With r2SCAN, we obtain for Co2PtCu2 [#65] a K0 of 201 GPa.